V₄AlC₃ MAX phase, isolated Sb solute atom by r2SCAN meta-GGA => E_sol(Sb_C) 7.62 eV, heat of solution of antimony on the carbon sublattice at the solubility limit 7.96 eV, relaxation volume of Sb on the C site 19.7 Å³